Simulation summary

Q: What does transition-state theory on rev-vdW-DF2//r2SCAN+rVV10 give for the reaction Mo(PhEt)2 → C16H19Mo* + H* (by C-H scission; Mo(PhEt)2 = bis(ethylbenzene)molybdenum) on clean W(110) (1.13 nm² periodic slab, gas held at 10 Pa) (remark: this method missed its lab check on sticking probabilities; a lower, reacted state exists; crowded by its periodic images; the adsorbed molecule has a nearly broken bond)?
A: The Arrhenius activation energy of the reaction from the adsorbed state (250 °C) is 0.61 eV and the log10 of the rate constant of the reaction from the adsorbed state in s⁻¹ (250 °C) is 5.3.

Q: What does transition-state theory on rev-vdW-DF2//r2SCAN+rVV10 give for the reaction F* + H2 → H* + HF on TiN(111) fully covered by F atoms sitting where the next N layer would be (0.93 nm² periodic slab, gas held at 10 Pa) (remark: r2SCAN+rVV10 missed its lab check on barriers)?
A: The Arrhenius activation energy of the reaction from the adsorbed state (250 °C) is 1.85 eV, the log10 of the rate constant of the reaction from the adsorbed state in s⁻¹ (250 °C) is -9.0, the log10 of the reverse rate constant in s⁻¹ (250 °C) is 12.7 and the log10 of the reaction probability per collision (250 °C) is -20.8.

Q: What does transition-state theory on r2SCAN+rVV10 give for the reaction O-H* + Ru(tmm)(CO)3 → O-Ru(CO)3(tmm·H)* (Ru(tmm)(CO)3 = tricarbonyl(trimethylenemethane)ruthenium) at a full inhibitor layer of butanal (bound by butanal + H* → C4H9O*; 3.0 per nm²), less one molecule per cell, on hydroxylated (-111) surface of monoclinic ZrO2, with 4.5 bridging OH groups per nm² (1.33 nm² periodic slab, gas held at 10 Pa) (remark: not checked against measurements; from a constrained structure, not a true saddle; the true top may be higher; with estimated vibrations)?
A: The Arrhenius activation energy of the reaction from the adsorbed state (250 °C) is 1.16 eV, the log10 of the prefactor of the reaction from the adsorbed state in s⁻¹ (250 °C) is 14.0, the log10 of the rate constant of the reaction from the adsorbed state in s⁻¹ (250 °C) is 2.8, the log10 of the reverse rate constant in s⁻¹ (250 °C) is 6.1 and the log10 of the forward rate per site in s⁻¹, ignoring the reverse reaction (250 °C) is -2.4.

Q: What does transition-state theory on ωB97M-V//r2SCAN+rVV10 give for the reaction [CH3O3S]* + HfCl4 → Cl* + [CH3O3S]HfCl3 at a full inhibitor layer of methanesulfonic acid (bound by MeSO3H + OH* → CH3SO3* + H2O; 3.4 per nm²) on amorphous SiO2 with 4.1 OH per nm² (1.45 nm² cell, gas at 10 Pa) (remark: not checked against measurements; one patch of a glass that a learned potential made; the slab has a lower form; with estimated vibrations)?
A: The Arrhenius activation energy of the reaction from the adsorbed state (250 °C) is 1.34 eV, the log10 of the rate constant of the reaction from the adsorbed state in s⁻¹ (250 °C) is 0.2, the log10 of the reverse rate constant in s⁻¹ (250 °C) is 5.4, the Arrhenius activation energy of desorption of the gaseous product (250 °C) is 1.38 eV, the log10 of the rate constant of desorption of the gaseous product in s⁻¹ (250 °C) is 7.0 and the log10 of the reaction probability per collision (250 °C) is -4.4.

Q: What does transition-state theory on r2SCAN+rVV10 give for the reaction N-H* + MoCl5 → N-MoCl4* + HCl at a full inhibitor layer of trichloro(propyl)silane (bound by Si(nPr)Cl3 + H* → SiC3H7Cl2* + HCl; 2.6 per nm²) on a-Si3N4 with 4.3 NH2/nm² and 4.3 NH/nm² (1.16 nm² periodic slab, gas held at 10 Pa) (remark: not checked against measurements; from a constrained structure, not a true saddle; its edge-sharing tetrahedra may be unusually reactive; one patch of a glass that a learned potential made; the slab has a lower form; with estimated vibrations)?
A: The Arrhenius activation energy of the reaction from the adsorbed state (400 °C) is 1.83 eV, the log10 of the prefactor of the reaction from the adsorbed state in s⁻¹ (400 °C) is 10.7, the log10 of the rate constant of the reaction from the adsorbed state in s⁻¹ (400 °C) is -3.0, the log10 of the reverse rate constant in s⁻¹ (400 °C) is 11.8 and the log10 of the reaction probability per collision (400 °C) is -15.0.

Task: estimate the transition-state theory on rev-vdW-DF2//r2SCAN+rVV10 result for the reaction SiMe3Cl → C3H8ClSi* + H* (by C-H scission; SiMe3Cl = chlorotrimethylsilane) on clean Ru(0001) (1.01 nm² periodic slab, gas held at 10 Pa) (remark: this method missed its lab check on sticking probabilities).
Answer: Arrhenius activation energy of the reaction from the adsorbed state (250 °C) 0.45 eV, log10 of the rate constant of the reaction from the adsorbed state in s⁻¹ (250 °C) 8.0, log10 of the reverse rate constant in s⁻¹ (250 °C) 2.6 and log10 of the reaction probability per collision (250 °C) -2.2

Q: What does transition-state theory on r2SCAN+rVV10 give for the reaction O-H* + MoO2Cl2 → O-MoO2Cl* + HCl at a full inhibitor layer of butanethiol (bound by BuSH + OH* → C4H9S* + H2O; 4.1 per nm²), less one molecule per cell, on amorphous MoO3 surface bearing 4.1 OH groups per square nanometer, a model of the native oxide on Mo metal (1.46 nm² periodic slab, gas held at 10 Pa) (remark: not checked against measurements; one patch of a glass that a learned potential made; with estimated vibrations)?
A: The Arrhenius activation energy of the reaction from the adsorbed state (400 °C) is 0.85 eV, the log10 of the prefactor of the reaction from the adsorbed state in s⁻¹ (400 °C) is 13.2, the log10 of the rate constant of the reaction from the adsorbed state in s⁻¹ (400 °C) is 6.8, the log10 of the reverse rate constant in s⁻¹ (400 °C) is 12.8 and the log10 of the reaction probability per collision (400 °C) is -3.4.

Q: What does transition-state theory on r2SCAN+rVV10 give for the reaction O-H* + Hf(NMe2)4 → O-Hf(NMe2)3* + HNMe2 (Hf(NMe2)4 = tetrakis(dimethylamido)hafnium) at a full inhibitor layer of acetylacetone (enol) (bound by Hacac + OH* → C5H7O2* + H2O; 2.8 per nm²) on Cu2O(100) with 5.6 bridging OH per nm² (a model of copper's native oxide) (1.43 nm² cell, gas at 10 Pa) (remark: not checked against measurements; with estimated vibrations)?
A: The Arrhenius activation energy of the reaction from the adsorbed state (250 °C) is 2.08 eV, the log10 of the prefactor of the reaction from the adsorbed state in s⁻¹ (250 °C) is 9.9, the log10 of the rate constant of the reaction from the adsorbed state in s⁻¹ (250 °C) is -10.1, the log10 of the reverse rate constant in s⁻¹ (250 °C) is 5.6 and the log10 of the reaction probability per collision (250 °C) is -24.3.

Task: estimate the transition-state theory on HSE06-D3(BJ)//r2SCAN+rVV10 result for the reaction Si-H* + Hf(NMe2)4 → Si-Hf(NMe2)3* + HNMe2 (Hf(NMe2)4 = tetrakis(dimethylamido)hafnium) on 4H-SiC(0001), with one H on each top Si atom (0.98 nm² cell, gas at 10 Pa) (remark: r2SCAN+rVV10 missed its lab check on sticking probabilities; from a constrained structure, not a true saddle; on the hexagonally stacked one of this polytype's two terraces; with estimated vibrations).
Answer: Arrhenius activation energy of the reaction from the adsorbed state (250 °C) 0.85 eV, log10 of the rate constant of the reaction from the adsorbed state in s⁻¹ (250 °C) 1.7 and log10 of the reaction probability per collision (250 °C) -10.7

Task: estimate the transition-state theory on optB88-vdW//r2SCAN+rVV10 result for the reaction FC6H4NH2 → C6H5FN* + H* (by N-H scission) on clean Cu(111) (0.88 nm² periodic slab, gas held at 10 Pa) (remark: r2SCAN+rVV10 missed its lab check on sticking probabilities).
Answer: Arrhenius activation energy of the reaction from the adsorbed state (250 °C) 1.47 eV, log10 of the rate constant of the reaction from the adsorbed state in s⁻¹ (250 °C) -1.1, log10 of the reverse rate constant in s⁻¹ (250 °C) 4.1 and log10 of the reaction probability per collision (250 °C) -10.0

Task: estimate the transition-state theory on rev-vdW-DF2//r2SCAN+rVV10 result for the reaction Ru(tmm)(CO)3 → Ru(tmm)(CO)2* + CO* (Ru(tmm)(CO)3 = tricarbonyl(trimethylenemethane)ruthenium) at a full inhibitor layer of trimethoxy(propyl)silane (bound by Si(nPr)(OMe)3 → SiC5H13O2* + CH3O*; 1.3 per nm²) on bare C54-phase TiSi2(001) (1.57 nm² periodic slab, gas held at 10 Pa) (remark: not checked against measurements; from a constrained structure, not a true saddle; the inhibitors move aside, over an unknown barrier; the slab has a lower form; the top may be a constrained point on the way into the layer; with estimated vibrations).
Answer: Arrhenius activation energy of the reaction from the adsorbed state (250 °C) 0.31 eV, log10 of the rate constant of the reaction from the adsorbed state in s⁻¹ (250 °C) 10.5, log10 of the reverse rate constant in s⁻¹ (250 °C) 5.3 and log10 of the forward rate per site in s⁻¹, ignoring the reverse reaction (250 °C) 0.8

Q: What does transition-state theory on HSE06-D3(BJ)//r2SCAN+rVV10 give for the reaction Hf(NEtMe)4 → HfC12H32N4(H)* (in which the surface's O-H bond parts, with what it took from the surface in brackets; Hf(NEtMe)4 = tetrakis(ethylmethylamido)hafnium) at a full inhibitor layer of acetic acid (bound by AcOH + OH* → C2H3O2* + H2O; 6.7 per nm²), less one molecule per cell, on OH-terminated amorphous HfO2 (6.7 OH nm⁻²) (1.19 nm² periodic slab, gas held at 10 Pa) (remark: not checked against measurements; crowded by its periodic images; one patch of a glass that a learned potential made; with estimated vibrations)?
A: The Arrhenius activation energy of the reaction from the adsorbed state (250 °C) is 0.96 eV, the log10 of the rate constant of the reaction from the adsorbed state in s⁻¹ (250 °C) is 3.9 and the log10 of the forward rate per site in s⁻¹, ignoring the reverse reaction (250 °C) is -8.0.

Q: What does transition-state theory on rev-vdW-DF2//r2SCAN+rVV10 give for the reaction [C6H5N]H* + AlMe3 → [C6H5N]AlMe2* + CH4 (AlMe3 = trimethylaluminium) at a full inhibitor layer of aniline (bound by aniline + OH* → C6H6N* + H2O; 4.5 per nm²), less one molecule per cell, on amorphous Al2O3 with 7.2 OH per nm² (1.11 nm² cell, gas at 10 Pa) (remark: not checked against measurements; one patch of a glass that a learned potential made; the slab has a lower form; with estimated vibrations)?
A: The Arrhenius activation energy of the reaction from the adsorbed state (250 °C) is 0.85 eV, the log10 of the rate constant of the reaction from the adsorbed state in s⁻¹ (250 °C) is 1.0, the log10 of the reverse rate constant in s⁻¹ (250 °C) is 0.4 and the log10 of the reaction probability per collision (250 °C) is -7.9.

Q: What does transition-state theory on ωB97M-V//r2SCAN+rVV10 give for the reaction Cl* + SiH2Cl2 → H* + SiHCl3 on Si0.5Ge0.5(100)-(2×1), with one Cl on each dimer atom (1.22 nm² cell, gas at 10 Pa) (remark: r2SCAN+rVV10 missed its lab check on sticking probabilities; one random arrangement of the alloy)?
A: The Arrhenius activation energy of the reaction from the adsorbed state (250 °C) is 1.37 eV, the log10 of the rate constant of the reaction from the adsorbed state in s⁻¹ (250 °C) is -1.8, the log10 of the reverse rate constant in s⁻¹ (250 °C) is -5.1 and the log10 of the reaction probability per collision (250 °C) is -15.7.

Q: What does transition-state theory on r2SCAN+rVV10 give for the reaction Si-H* + Hf(MeCp)2Me(OMe) → Si-Hf(MeCp)2(OMe)* + CH4 (Hf(MeCp)2Me(OMe) = methoxo(methyl)bis(methylcyclopentadienyl)hafnium) on Si(100)-(2×1), with one H on each dimer atom (1.18 nm² cell, gas at 10 Pa) (remark: this method missed its lab check on sticking probabilities; with estimated vibrations)?
A: The Arrhenius activation energy of the reaction from the adsorbed state (250 °C) is 1.35 eV, the log10 of the prefactor of the reaction from the adsorbed state in s⁻¹ (250 °C) is 13.2, the log10 of the rate constant of the reaction from the adsorbed state in s⁻¹ (250 °C) is 0.2, the log10 of the reverse rate constant in s⁻¹ (250 °C) is 0.8 and the log10 of the reaction probability per collision (250 °C) is -12.9.

Task: estimate the transition-state theory on optB88-vdW//r2SCAN+rVV10 result for the reaction HfCl4 → HfCl3* + Cl* on clean Mo(110) (1.12 nm² periodic slab, gas held at 10 Pa) (remark: r2SCAN+rVV10 missed its lab check on sticking probabilities; an unconfirmed saddle; with estimated vibrations).
Answer: Arrhenius activation energy of the reaction from the adsorbed state (250 °C) 0.11 eV, log10 of the rate constant of the reaction from the adsorbed state in s⁻¹ (250 °C) 12.1 and log10 of the forward rate per site in s⁻¹, ignoring the reverse reaction (250 °C) 4.1